DFT results

PBEsol+SOC predicts that LaMnSi2 (Cmcm) has a calculated band-gap energy of 0.0 eV.